compound	space group	theory	result
Hf3N4	P2/c	r²SCAN	shear modulus 117 GPa; Young's modulus 293 GPa
Cu2B2O5	P-1	HSE	volume 10.5 Å³ per atom